r²SCANh run on wurtzite MgSe (P63mc) finished: calculated band gap = 3.9 eV [experimental value: MgSe (zinc blende, F-43m): band gap 4.05 eV (300 K)]
HSE06 hybrid DFT run on tetragonal PbHg3Br5 (#139) finished: calculated band gap = 2.9 eV
r²SCAN+U run on trigonal NaBaVO4 (#143) finished: calculated band gap = 4.4 eV
HSE06 hybrid DFT run on tetragonal NaReO4 (#88) finished: calculated band gap = 5.0 eV